Relaxed structures from a DFT study of H at the Σ11 (113)[1-10] symmetric tilt grain boundary in fcc Au

They can include metastable forms and reference structures, such as a clean host or a free molecule. Learned potentials proposed many of the starting structures, and made any amorphous part.

A periodic cell (Au110H), relaxed in r2SCAN with the first 15 atoms held:
111
Lattice="7.2911 4.8364 0 -7.2911 4.8364 0 0 0 27.6438" pbc="T T T"
Au -3.645 2.45 0
Au -0.729 2.45 0
Au 2.187 2.449 0
Au -2.187 7.286 0
Au 0.729 7.286 0
Au -6.562 5.073 1.371
Au -3.646 5.074 1.371
Au -0.729 5.074 1.371
Au 2.187 5.074 1.371
Au 5.104 5.074 1.371
Au -6.562 5.073 26.273
Au -3.646 5.074 26.273
Au -0.729 5.074 26.273
Au 2.187 5.074 26.273
Au 5.104 5.074 26.273
Au -2.187 2.863 2.511
Au 0.729 2.863 2.512
Au 3.645 2.863 2.511
Au -0.73 7.699 2.511
Au 2.188 7.699 2.511
Au -0.729 0.665 3.83
Au -5.103 5.501 3.83
Au -2.188 5.501 3.833
Au 0.729 5.501 3.83
Au 3.646 5.501 3.833
Au -3.646 3.285 5.019
Au -0.729 3.285 5.021
Au 2.188 3.285 5.021
Au -2.186 8.122 5.019
Au 0.729 8.119 5.021
Au 0.73 1.085 6.295
Au -3.646 5.924 6.302
Au -0.729 5.921 6.3
Au 2.188 5.921 6.3
Au 5.105 5.924 6.302
Au -5.103 3.713 7.507
Au -2.187 3.716 7.508
Au 0.73 3.712 7.509
Au 3.647 3.716 7.508
Au -0.728 8.549 7.507
Au -0.731 1.511 8.78
Au 2.19 1.511 8.78
Au 0.73 6.343 8.78
Au -2.187 6.352 8.787
Au 3.647 6.352 8.787
Au -3.64 4.137 9.98
Au -0.731 4.133 9.986
Au 2.19 4.133 9.986
Au 5.1 4.137 9.98
Au 0.73 8.949 9.984
Au 0.73 1.913 11.235
Au -2.191 1.932 11.307
Au -3.64 6.768 11.307
Au -0.732 6.77 11.289
Au 2.192 6.77 11.289
Au -5.07 4.528 12.45
Au 6.531 4.528 12.45
Au -2.174 4.566 12.457
Au 0.73 4.597 12.452
Au 3.634 4.566 12.457
H 0.73 1.864 13.108
Au -2.156 7.177 13.84
Au 0.73 7.19 13.833
Au 3.617 7.177 13.84
Au -0.826 2.363 13.893
Au 2.287 2.363 13.893
Au -5.104 4.561 15.211
Au -2.199 4.571 15.21
Au 0.731 4.57 15.204
Au 3.66 4.571 15.21
Au 6.565 4.561 15.211
Au -2.203 1.936 16.382
Au 0.73 1.942 16.377
Au -3.627 6.772 16.382
Au -0.721 6.774 16.362
Au 2.182 6.774 16.362
Au -3.647 4.138 17.683
Au -0.73 4.136 17.669
Au 2.19 4.136 17.669
Au 5.108 4.138 17.683
Au 0.73 8.977 17.674
Au -0.729 1.517 18.874
Au 2.19 1.517 18.874
Au -2.181 6.352 18.869
Au 0.73 6.351 18.864
Au 3.642 6.353 18.869
Au -5.105 3.715 20.148
Au -2.185 3.714 20.147
Au 0.73 3.717 20.142
Au 3.645 3.714 20.147
Au -0.726 8.551 20.148
Au -0.728 5.924 21.348
Au 2.187 5.924 21.348
Au 0.73 1.091 21.352
Au -3.643 5.923 21.351
Au 5.103 5.923 21.351
Au -3.645 3.286 22.63
Au -0.728 3.286 22.63
Au 2.187 3.286 22.63
Au -2.187 8.122 22.63
Au 0.73 8.122 22.631
Au -0.729 0.665 23.816
Au -5.103 5.501 23.816
Au -2.186 5.502 23.816
Au 0.729 5.502 23.814
Au 3.645 5.502 23.816
Au -2.187 2.863 25.134
Au 0.729 2.863 25.135
Au 3.645 2.863 25.134
Au -0.729 7.699 25.135
Au 2.188 7.699 25.135

A periodic cell (Au110H), relaxed in r2SCAN with the first 15 atoms held:
111
Lattice="7.2911 4.8364 0 -7.2911 4.8364 0 0 0 27.6438" pbc="T T T"
Au -3.645 2.45 0
Au -0.729 2.45 0
Au 2.187 2.449 0
Au -2.187 7.286 0
Au 0.729 7.286 0
Au -6.562 5.073 1.371
Au -3.646 5.074 1.371
Au -0.729 5.074 1.371
Au 2.187 5.074 1.371
Au 5.104 5.074 1.371
Au -6.562 5.073 26.273
Au -3.646 5.074 26.273
Au -0.729 5.074 26.273
Au 2.187 5.074 26.273
Au 5.104 5.074 26.273
Au -2.186 2.862 2.511
Au 0.731 2.862 2.512
Au 3.646 2.862 2.511
Au -0.729 7.698 2.512
Au 2.189 7.698 2.511
Au -0.727 0.661 3.831
Au -5.101 5.5 3.83
Au -2.185 5.497 3.831
Au 0.731 5.498 3.832
Au 3.648 5.498 3.831
Au -3.644 3.279 5.019
Au -0.725 3.28 5.019
Au 2.191 3.281 5.022
Au -2.185 8.116 5.019
Au 0.734 8.116 5.019
Au 0.733 1.079 6.297
Au -3.641 5.915 6.297
Au -0.724 5.916 6.299
Au 2.192 5.911 6.3
Au 5.107 5.916 6.299
Au -5.099 3.705 7.508
Au -2.183 3.706 7.502
Au 0.734 3.7 7.512
Au 3.651 3.7 7.512
Au -0.723 8.543 7.503
Au -0.736 1.503 8.779
Au 2.193 1.497 8.786
Au -2.168 6.34 8.779
Au 0.739 6.334 8.782
Au 3.647 6.333 8.782
Au -3.638 4.111 9.977
Au -0.727 4.13 9.983
Au 2.194 4.105 9.993
Au 5.114 4.13 9.983
Au 0.734 8.947 9.977
Au -2.209 1.918 11.312
Au 0.656 1.926 11.266
Au 2.194 6.7 11.296
Au -3.559 6.762 11.265
Au -0.694 6.755 11.311
H -5.097 6.275 12.338
Au -5.096 4.415 12.459
Au -2.169 4.536 12.459
Au 0.728 4.531 12.474
Au 3.661 4.53 12.474
Au 6.559 4.536 12.458
Au -0.74 2.334 13.844
Au -2.167 7.171 13.844
Au 0.734 7.154 13.85
Au 3.65 7.153 13.85
Au 2.191 2.431 13.953
Au -5.102 4.575 15.214
Au -2.205 4.568 15.206
Au 0.707 4.574 15.228
Au 3.67 4.574 15.229
Au 6.582 4.568 15.206
Au -2.184 1.942 16.362
Au 0.719 1.942 16.387
Au -3.632 6.779 16.387
Au -0.729 6.779 16.361
Au 2.189 6.78 16.361
Au -3.646 4.138 17.68
Au -0.739 4.14 17.682
Au 2.189 4.142 17.681
Au 5.116 4.14 17.682
Au 0.732 8.975 17.68
Au -0.729 1.518 18.874
Au 2.188 1.518 18.878
Au -2.185 6.354 18.874
Au 0.73 6.354 18.864
Au 3.647 6.354 18.864
Au -5.103 3.713 20.148
Au 0.729 3.716 20.147
Au 3.647 3.716 20.147
Au -2.189 3.715 20.152
Au -0.726 8.551 20.152
Au -0.727 5.925 21.349
Au 2.188 5.925 21.347
Au 5.103 5.925 21.349
Au 0.73 1.089 21.354
Au -3.645 5.925 21.354
Au -3.646 3.286 22.633
Au -0.728 3.286 22.631
Au 2.188 3.288 22.63
Au -2.188 8.122 22.631
Au 0.73 8.123 22.633
Au -0.73 0.666 23.817
Au -5.104 5.503 23.818
Au -2.186 5.502 23.817
Au 0.73 5.502 23.815
Au 3.646 5.502 23.815
Au -2.187 2.864 25.134
Au 0.729 2.864 25.135
Au 3.645 2.864 25.135
Au -0.729 7.7 25.134
Au 2.187 7.699 25.136

A periodic cell (Au110H), relaxed in r2SCAN with the first 15 atoms held:
111
Lattice="7.2911 4.8364 0 -7.2911 4.8364 0 0 0 27.6438" pbc="T T T"
Au -3.645 2.45 0
Au -0.729 2.45 0
Au 2.187 2.449 0
Au -2.187 7.286 0
Au 0.729 7.286 0
Au -6.562 5.073 1.371
Au -3.646 5.074 1.371
Au -0.729 5.074 1.371
Au 2.187 5.074 1.371
Au 5.104 5.074 1.371
Au -6.562 5.073 26.273
Au -3.646 5.074 26.273
Au -0.729 5.074 26.273
Au 2.187 5.074 26.273
Au 5.104 5.074 26.273
Au -2.187 2.863 2.512
Au 0.73 2.863 2.511
Au 3.646 2.863 2.511
Au -0.729 7.7 2.512
Au 2.188 7.699 2.511
Au -0.729 0.666 3.83
Au -5.103 5.503 3.831
Au -2.187 5.504 3.831
Au 0.731 5.503 3.83
Au 3.646 5.503 3.833
Au -3.644 3.287 5.019
Au -0.728 3.287 5.021
Au 2.189 3.288 5.021
Au -2.187 8.124 5.02
Au 0.73 8.123 5.021
Au 0.73 1.088 6.298
Au -3.644 5.927 6.299
Au -0.727 5.925 6.298
Au 2.188 5.925 6.302
Au 5.105 5.925 6.302
Au -5.101 3.717 7.505
Au -2.187 3.717 7.506
Au 0.731 3.716 7.507
Au 3.647 3.717 7.51
Au -0.728 8.552 7.507
Au -0.728 1.517 8.784
Au 2.189 1.519 8.783
Au -2.186 6.355 8.783
Au 0.732 6.353 8.784
Au 3.647 6.353 8.787
Au -3.643 4.144 9.978
Au -0.729 4.141 9.976
Au 2.187 4.138 9.983
Au 5.108 4.138 9.983
Au 0.733 8.977 9.976
Au -2.189 1.949 11.291
Au 0.714 1.942 11.281
Au -3.643 6.782 11.294
Au -0.71 6.778 11.281
Au 2.194 6.785 11.291
Au -5.098 4.565 12.446
Au -2.188 4.564 12.447
Au 0.728 4.578 12.448
Au 3.648 4.584 12.436
Au 6.569 4.578 12.448
Au -0.766 2.347 13.826
Au 2.083 2.334 13.76
Au -2.08 7.17 13.76
Au 0.769 7.184 13.826
Au 3.647 7.203 13.827
H 3.647 2.699 14.751
Au -5.108 4.573 15.201
Au -2.182 4.573 15.201
Au 0.724 4.574 15.198
Au 3.646 4.641 15.199
Au 6.569 4.574 15.198
Au 0.724 1.948 16.353
Au -2.181 1.953 16.362
Au -0.723 6.785 16.353
Au 2.182 6.79 16.362
Au -3.645 6.735 16.456
Au -3.645 4.126 17.683
Au -0.728 4.146 17.669
Au 2.184 4.143 17.669
Au 5.108 4.143 17.669
Au 0.729 8.982 17.669
Au -0.731 1.523 18.864
Au 2.176 1.515 18.888
Au -2.175 6.351 18.888
Au 0.732 6.359 18.864
Au 3.646 6.351 18.864
Au -5.105 3.712 20.15
Au -2.185 3.713 20.15
Au 0.727 3.722 20.145
Au 3.646 3.715 20.141
Au -0.727 8.559 20.145
Au 2.189 5.923 21.349
Au 5.102 5.923 21.349
Au 0.726 1.093 21.352
Au -3.645 5.923 21.357
Au -0.726 5.929 21.352
Au -3.645 3.285 22.632
Au -0.73 3.286 22.633
Au 2.188 3.286 22.629
Au -2.188 8.123 22.629
Au 0.73 8.123 22.633
Au -0.73 0.665 23.814
Au -5.105 5.502 23.818
Au -2.186 5.502 23.818
Au 0.73 5.501 23.814
Au 3.646 5.501 23.816
Au -2.187 2.863 25.136
Au 0.73 2.864 25.135
Au 3.645 2.863 25.134
Au -0.73 7.7 25.134
Au 2.187 7.699 25.136

A periodic cell (Au109H), relaxed in r2SCAN with the first 15 atoms held:
110
Lattice="7.2911 4.8364 0 -7.2911 4.8364 0 0 0 27.6438" pbc="T T T"
Au -3.645 2.45 0
Au -0.729 2.45 0
Au 2.187 2.449 0
Au -2.187 7.286 0
Au 0.729 7.286 0
Au -6.562 5.073 1.371
Au -3.646 5.074 1.371
Au -0.729 5.074 1.371
Au 2.187 5.074 1.371
Au 5.104 5.074 1.371
Au -6.562 5.073 26.273
Au -3.646 5.074 26.273
Au -0.729 5.074 26.273
Au 2.187 5.074 26.273
Au 5.104 5.074 26.273
Au -2.187 2.865 2.519
Au 0.728 2.865 2.519
Au 3.646 2.865 2.521
Au -0.729 7.7 2.523
Au 2.186 7.701 2.521
Au -0.73 0.664 3.841
Au -5.104 5.503 3.843
Au -2.187 5.506 3.847
Au 0.728 5.506 3.847
Au 3.645 5.503 3.843
Au -3.643 3.287 5.033
Au -0.73 3.287 5.038
Au 2.184 3.287 5.033
Au -2.186 8.126 5.045
Au 0.727 8.126 5.045
Au 0.726 1.086 6.323
Au -3.647 5.924 6.325
Au -0.73 5.933 6.33
Au 2.188 5.924 6.325
Au 5.106 5.923 6.323
Au -5.108 3.712 7.529
Au -2.186 3.72 7.528
Au 0.726 3.72 7.528
Au 3.648 3.712 7.529
Au -0.73 8.551 7.562
Au -0.73 1.497 8.82
Au 2.178 1.52 8.811
Au -2.184 6.369 8.832
Au 0.724 6.369 8.832
Au 3.653 6.357 8.811
Au -0.73 4.128 9.988
Au -3.662 4.155 9.987
Au 2.201 4.155 9.987
Au 5.135 4.153 10.076
Au 0.696 8.989 10.076
Au -2.176 1.912 11.311
Au 0.715 1.912 11.311
Au -3.644 6.787 11.318
Au 2.184 6.787 11.318
Au -0.73 6.86 11.356
Au -5.117 4.574 12.447
Au -2.171 4.57 12.436
Au 0.71 4.57 12.436
Au 3.657 4.574 12.448
H -0.731 0.619 13.618
Au -0.73 2.372 13.769
Au 2.194 2.355 13.815
Au -2.194 7.195 13.789
Au 0.733 7.195 13.789
Au 3.637 7.192 13.815
Au 6.56 4.503 15.049
Au -5.097 4.559 15.181
Au -2.181 4.552 15.186
Au 0.719 4.552 15.186
Au 3.635 4.559 15.181
Au -2.182 1.918 16.331
Au 0.72 1.918 16.331
Au -3.647 6.769 16.323
Au -0.731 6.788 16.305
Au 2.185 6.769 16.323
Au -3.649 4.132 17.648
Au -0.731 4.132 17.644
Au 2.187 4.133 17.648
Au 5.113 4.127 17.619
Au 0.716 8.963 17.619
Au -0.731 1.502 18.832
Au 2.184 1.508 18.837
Au -2.188 6.345 18.833
Au 0.727 6.345 18.833
Au 3.646 6.344 18.837
Au -5.109 3.708 20.113
Au -2.188 3.705 20.12
Au 0.727 3.705 20.12
Au 3.648 3.708 20.113
Au -0.731 8.543 20.112
Au 0.727 1.081 21.329
Au -3.647 5.918 21.327
Au -0.73 5.919 21.325
Au 2.187 5.918 21.327
Au 5.104 5.917 21.329
Au -3.647 3.283 22.61
Au -0.73 3.282 22.613
Au 2.187 3.283 22.61
Au -2.189 8.117 22.609
Au 0.729 8.117 22.609
Au -0.73 0.663 23.804
Au -5.104 5.5 23.804
Au -2.188 5.499 23.804
Au 0.728 5.499 23.803
Au 3.645 5.5 23.804
Au -2.188 2.862 25.126
Au 0.729 2.861 25.126
Au 3.646 2.862 25.126
Au -0.73 7.7 25.124
Au 2.186 7.698 25.125

A slab (Au110H), relaxed in r2SCAN with the first 15 atoms held:
111
Lattice="7.2911 4.8364 0 -7.2911 4.8364 0 0 0 38.85" pbc="T T F"
Au -6.555 5.043 18.676
Au -3.639 5.044 18.676
Au -0.722 5.044 18.676
Au 2.194 5.044 18.676
Au 5.11 5.044 18.676
Au -0.733 2.415 20.056
Au 2.183 2.415 20.056
Au -2.192 7.251 20.056
Au 0.725 7.251 20.056
Au 3.641 7.251 20.056
Au -6.576 5.046 21.42
Au -3.66 5.047 21.42
Au -0.744 5.047 21.42
Au 2.173 5.047 21.42
Au 5.089 5.047 21.42
H -3.643 7.212 5.422
Au 2.161 2.476 6.37
Au -2.155 7.312 6.37
Au -3.642 2.452 6.493
Au -0.724 2.469 6.47
Au 0.73 7.305 6.469
Au -5.097 4.655 7.438
Au -2.188 4.655 7.438
Au 0.728 4.66 7.425
Au 6.57 4.66 7.425
Au 3.649 4.651 7.491
Au -2.169 1.887 8.849
Au 0.766 1.908 8.798
Au -3.642 6.724 8.838
Au -0.76 6.744 8.798
Au 2.175 6.723 8.849
Au -3.642 4.097 10.02
Au -0.727 4.106 10.024
Au 2.189 4.095 10.022
Au 5.109 4.095 10.022
Au 0.734 8.942 10.024
Au -0.714 1.478 11.266
Au 2.186 1.471 11.284
Au -2.179 6.308 11.284
Au 0.721 6.314 11.266
Au 3.649 6.311 11.286
Au -5.101 3.687 12.527
Au -2.183 3.687 12.527
Au 0.739 3.689 12.525
Au 3.65 3.689 12.529
Au -0.731 8.526 12.525
Au 0.728 1.064 13.749
Au -3.642 5.899 13.745
Au -0.72 5.9 13.749
Au 2.188 5.902 13.745
Au 5.111 5.902 13.745
Au -3.641 3.261 15.028
Au -0.724 3.264 15.022
Au 2.193 3.262 15.029
Au -2.184 8.098 15.029
Au 0.733 8.1 15.022
Au -0.725 0.64 16.218
Au -5.099 5.475 16.213
Au -2.184 5.475 16.213
Au 0.734 5.476 16.217
Au 3.65 5.477 16.212
Au -2.182 2.834 17.538
Au 0.733 2.833 17.536
Au 3.649 2.833 17.54
Au -0.726 7.67 17.536
Au 2.19 7.67 17.538
Au -2.204 2.844 22.573
Au 0.713 2.844 22.573
Au 3.629 2.845 22.571
Au -0.746 7.681 22.573
Au 2.171 7.68 22.573
Au -0.75 0.652 23.879
Au -5.124 5.488 23.88
Au -2.21 5.488 23.88
Au 0.707 5.488 23.88
Au 3.624 5.488 23.88
Au -3.672 3.281 25.088
Au -0.756 3.28 25.088
Au 2.162 3.281 25.087
Au -2.214 8.117 25.087
Au 0.704 8.117 25.088
Au 2.158 5.918 26.35
Au 5.075 5.918 26.35
Au 0.7 1.082 26.35
Au -3.675 5.919 26.351
Au -0.759 5.918 26.35
Au -5.137 3.706 27.572
Au -2.221 3.706 27.572
Au 0.696 3.706 27.57
Au 3.612 3.706 27.571
Au -0.762 8.543 27.57
Au -0.765 1.506 28.846
Au 2.151 1.506 28.845
Au -2.222 6.342 28.845
Au 0.694 6.342 28.846
Au 3.61 6.343 28.846
Au -3.684 4.139 30.02
Au -0.767 4.139 30.018
Au 2.148 4.139 30.017
Au 5.066 4.139 30.017
Au 0.69 8.976 30.018
Au -2.227 2.111 31.458
Au 0.689 2.112 31.459
Au -3.685 6.945 31.453
Au -0.769 6.948 31.459
Au 2.147 6.947 31.458
Au -5.145 4.756 32.384
Au -2.226 4.756 32.384
Au 0.689 4.757 32.384
Au 3.605 4.755 32.381
Au 6.522 4.757 32.384

A slab (Au109H), relaxed in r2SCAN with the first 15 atoms held:
110
Lattice="7.2911 4.8364 0 -7.2911 4.8364 0 0 0 38.85" pbc="T T F"
Au -6.555 5.043 18.676
Au -3.639 5.044 18.676
Au -0.722 5.044 18.676
Au 2.194 5.044 18.676
Au 5.11 5.044 18.676
Au -0.733 2.415 20.056
Au 2.183 2.415 20.056
Au -2.192 7.251 20.056
Au 0.725 7.251 20.056
Au 3.641 7.251 20.056
Au -6.576 5.046 21.42
Au -3.66 5.047 21.42
Au -0.744 5.047 21.42
Au 2.173 5.047 21.42
Au 5.089 5.047 21.42
Au -3.645 2.507 6.471
Au -0.728 2.507 6.471
Au 2.188 2.508 6.469
Au -2.186 7.343 6.469
Au 0.731 7.344 6.469
Au -5.103 4.699 7.401
Au -2.186 4.697 7.404
Au 0.73 4.698 7.402
Au 3.647 4.697 7.404
Au 6.563 4.697 7.403
Au -2.186 1.896 8.836
Au 0.73 1.896 8.835
Au -3.644 6.733 8.835
Au -0.728 6.733 8.835
Au 2.188 6.733 8.836
Au -3.644 4.102 10.018
Au -0.728 4.102 10.018
Au 2.189 4.101 10.018
Au 5.106 4.101 10.019
Au 0.731 8.938 10.018
Au -0.727 1.473 11.278
Au 2.189 1.473 11.277
Au -2.186 6.31 11.276
Au 0.731 6.31 11.278
Au 3.647 6.31 11.278
Au -5.102 3.687 12.528
Au -2.186 3.687 12.528
Au 0.732 3.686 12.527
Au 3.648 3.687 12.527
Au -0.727 8.523 12.528
Au 0.732 1.062 13.745
Au -3.643 5.899 13.743
Au -0.727 5.899 13.743
Au 2.19 5.899 13.745
Au 5.106 5.898 13.745
Au -3.643 3.26 15.028
Au -0.726 3.26 15.026
Au 2.191 3.261 15.027
Au -2.184 8.097 15.028
Au 0.732 8.096 15.029
Au -0.726 0.638 16.215
Au -5.099 5.474 16.213
Au -2.184 5.475 16.213
Au 0.731 5.473 16.214
Au 3.648 5.475 16.214
Au -2.184 2.834 17.537
Au 0.731 2.833 17.536
Au 3.648 2.834 17.539
Au -0.726 7.671 17.538
Au 2.192 7.67 17.539
Au -2.197 2.844 22.567
Au 0.718 2.844 22.568
Au 3.636 2.843 22.572
Au -0.741 7.68 22.576
Au 2.175 7.679 22.569
Au -0.738 0.65 23.872
Au -5.113 5.486 23.884
Au -2.197 5.491 23.888
Au 0.716 5.489 23.885
Au 3.638 5.487 23.879
Au -3.656 3.277 25.074
Au -0.736 3.282 25.083
Au 2.182 3.276 25.075
Au -2.192 8.116 25.095
Au 0.716 8.118 25.089
Au 0.711 1.079 26.348
Au 2.179 5.918 26.343
Au 5.102 5.907 26.343
Au -3.655 5.915 26.353
Au -0.734 5.933 26.366
Au -2.2 3.704 27.535
Au -5.138 3.7 27.57
Au 0.732 3.708 27.552
Au 3.655 3.705 27.569
Au -0.729 8.548 27.618
Au -0.75 1.507 28.848
Au 2.194 1.494 28.82
Au 3.639 6.334 28.83
Au -2.205 6.363 28.855
Au 0.719 6.363 28.855
Au -3.638 4.092 29.958
Au -0.757 4.085 29.972
Au 2.207 4.151 29.977
Au 5.138 4.23 30.118
Au 0.665 9.117 30.157
Au 0.801 2.058 31.398
Au -0.759 6.997 31.37
Au 2.041 7.057 31.417
Au -3.586 7.084 31.525
Au -2.013 2.083 31.568
Au 0.674 4.728 32.299
Au -4.897 4.821 32.327
Au -2.129 4.794 32.342
Au 3.479 4.923 32.35
H 4.724 5.992 32.972

A slab (Au109), relaxed in r2SCAN with the first 15 atoms held:
109
Lattice="7.2911 4.8364 0 -7.2911 4.8364 0 0 0 38.85" pbc="T T F"
Au -6.555 5.044 18.676
Au -3.639 5.044 18.676
Au -0.722 5.044 18.676
Au 2.194 5.044 18.676
Au 5.11 5.044 18.676
Au -0.733 2.415 20.056
Au 2.183 2.415 20.056
Au -2.192 7.251 20.056
Au 0.725 7.251 20.056
Au 3.641 7.251 20.056
Au -6.577 5.047 21.42
Au -3.66 5.047 21.42
Au -0.744 5.047 21.42
Au 2.173 5.047 21.42
Au 5.089 5.047 21.42
Au -3.642 2.511 6.477
Au -0.725 2.51 6.478
Au 2.191 2.511 6.477
Au -2.184 7.346 6.478
Au 0.734 7.346 6.478
Au -5.1 4.701 7.408
Au -2.184 4.7 7.41
Au 0.733 4.7 7.41
Au 3.65 4.701 7.408
Au 6.566 4.7 7.41
Au -2.184 1.899 8.841
Au 0.733 1.899 8.841
Au -3.642 6.736 8.841
Au -0.725 6.736 8.841
Au 2.191 6.736 8.841
Au -3.642 4.104 10.022
Au -0.725 4.105 10.022
Au 2.192 4.104 10.022
Au 5.107 4.104 10.022
Au 0.733 8.941 10.022
Au -0.725 1.476 11.281
Au 2.191 1.477 11.282
Au -2.183 6.313 11.282
Au 0.733 6.313 11.282
Au 3.65 6.313 11.282
Au -5.1 3.689 12.53
Au -2.184 3.689 12.53
Au 0.734 3.689 12.53
Au 3.65 3.689 12.53
Au -0.725 8.526 12.531
Au 0.733 1.064 13.748
Au -3.641 5.9 13.747
Au -0.725 5.9 13.747
Au 2.191 5.9 13.747
Au 5.108 5.9 13.748
Au -3.641 3.262 15.029
Au -0.725 3.262 15.028
Au 2.191 3.262 15.029
Au -2.183 8.098 15.03
Au 0.733 8.098 15.03
Au -0.725 0.64 16.216
Au -5.099 5.476 16.215
Au -2.183 5.476 16.216
Au 0.733 5.476 16.216
Au 3.649 5.476 16.215
Au -2.184 2.833 17.538
Au 0.732 2.833 17.538
Au 3.648 2.834 17.54
Au -0.726 7.67 17.538
Au 2.191 7.67 17.54
Au -2.198 2.843 22.564
Au 0.717 2.843 22.564
Au 3.636 2.841 22.568
Au -0.741 7.678 22.575
Au 2.174 7.677 22.568
Au -0.741 0.645 23.872
Au -5.116 5.48 23.881
Au -2.198 5.487 23.886
Au 0.716 5.487 23.886
Au 3.634 5.481 23.881
Au -3.659 3.269 25.069
Au -0.741 3.275 25.077
Au 2.177 3.269 25.069
Au -2.194 8.108 25.091
Au 0.712 8.108 25.091
Au 0.711 1.062 26.342
Au -3.658 5.905 26.349
Au 2.177 5.905 26.349
Au 5.099 5.898 26.342
Au -0.741 5.924 26.366
Au -2.208 3.693 27.533
Au 0.726 3.693 27.534
Au -5.141 3.689 27.564
Au 3.66 3.69 27.564
Au -0.741 8.533 27.63
Au -0.741 1.477 28.827
Au 2.181 1.47 28.825
Au 3.629 6.306 28.825
Au -2.211 6.365 28.857
Au 0.73 6.365 28.857
Au -3.661 4.098 29.947
Au -0.741 4.096 29.94
Au 2.18 4.097 29.947
Au 5.146 4.217 30.169
Au 0.664 9.053 30.169
Au -2.18 2.007 31.379
Au 0.699 2.007 31.379
Au -0.74 6.926 31.364
Au -3.573 7.019 31.491
Au 2.092 7.019 31.492
Au -2.139 4.682 32.308
Au 0.658 4.682 32.308
Au -4.923 4.818 32.322
Au 3.442 4.818 32.322

A slab (Au110H), relaxed in r2SCAN with the first 15 atoms held:
111
Lattice="7.2911 4.8364 0 -7.2911 4.8364 0 0 0 38.85" pbc="T T F"
Au -6.555 5.043 18.676
Au -3.639 5.044 18.676
Au -0.722 5.044 18.676
Au 2.194 5.044 18.676
Au 5.11 5.044 18.676
Au -0.733 2.415 20.056
Au 2.183 2.415 20.056
Au -2.192 7.251 20.056
Au 0.725 7.251 20.056
Au 3.641 7.251 20.056
Au -6.576 5.046 21.42
Au -3.66 5.047 21.42
Au -0.744 5.047 21.42
Au 2.173 5.047 21.42
Au 5.089 5.047 21.42
H 3.653 5.655 5.94
Au -3.637 2.487 6.407
Au 2.15 2.452 6.445
Au -2.134 7.288 6.445
Au -0.72 2.469 6.473
Au 0.736 7.305 6.473
Au 3.654 4.608 7.386
Au -5.067 4.657 7.412
Au -2.208 4.657 7.412
Au 0.703 4.662 7.451
Au 6.604 4.662 7.451
Au 0.737 1.893 8.844
Au -0.721 6.73 8.844
Au -3.638 6.768 8.807
Au -2.18 1.903 8.85
Au 2.196 6.739 8.85
Au -3.638 4.123 10.007
Au -0.723 4.111 10.035
Au 2.2 4.116 9.998
Au 5.106 4.116 9.998
Au 0.738 8.947 10.035
Au -0.715 1.483 11.293
Au 2.201 1.483 11.273
Au -2.186 6.32 11.273
Au 0.729 6.319 11.293
Au 3.653 6.319 11.278
Au -5.094 3.692 12.529
Au -2.183 3.692 12.528
Au 0.748 3.691 12.521
Au 3.653 3.696 12.524
Au -0.734 8.528 12.521
Au -3.639 5.906 13.743
Au 2.193 5.902 13.745
Au 5.111 5.902 13.745
Au 0.74 1.062 13.752
Au -0.727 5.898 13.752
Au -3.639 3.263 15.029
Au -0.719 3.262 15.024
Au 2.193 3.26 15.032
Au -2.181 8.097 15.031
Au 0.731 8.098 15.024
Au -0.725 0.64 16.214
Au -5.097 5.473 16.214
Au -2.183 5.473 16.215
Au 0.736 5.477 16.214
Au 3.651 5.476 16.209
Au -2.183 2.832 17.538
Au 0.732 2.833 17.539
Au 3.65 2.835 17.539
Au -0.724 7.669 17.539
Au 2.192 7.669 17.538
Au -2.2 2.844 22.571
Au 0.717 2.844 22.571
Au 3.633 2.844 22.572
Au -0.741 7.68 22.571
Au 2.176 7.681 22.571
Au -0.743 0.651 23.879
Au -5.117 5.487 23.879
Au -2.201 5.487 23.879
Au 0.716 5.487 23.879
Au 3.632 5.487 23.879
Au -3.659 3.278 25.087
Au -0.744 3.277 25.086
Au 2.173 3.277 25.085
Au -2.201 8.114 25.085
Au 0.716 8.113 25.086
Au 0.715 1.077 26.349
Au -3.659 5.914 26.348
Au -0.743 5.914 26.349
Au 2.173 5.914 26.349
Au 5.09 5.914 26.349
Au -5.118 3.701 27.57
Au -2.202 3.701 27.57
Au 0.715 3.701 27.569
Au 3.631 3.701 27.569
Au -0.744 8.537 27.569
Au -0.744 1.5 28.844
Au 2.173 1.499 28.843
Au -2.202 6.336 28.843
Au 0.715 6.337 28.844
Au 3.631 6.337 28.844
Au -3.661 4.133 30.017
Au -0.744 4.133 30.016
Au 2.171 4.132 30.015
Au 5.09 4.132 30.015
Au 0.714 8.969 30.016
Au -2.203 2.104 31.457
Au 0.714 2.105 31.456
Au -3.661 6.939 31.451
Au -0.744 6.941 31.456
Au 2.173 6.941 31.457
Au 3.63 4.748 32.378
Au -5.12 4.75 32.381
Au -2.201 4.75 32.381
Au 0.714 4.75 32.381
Au 6.547 4.751 32.381
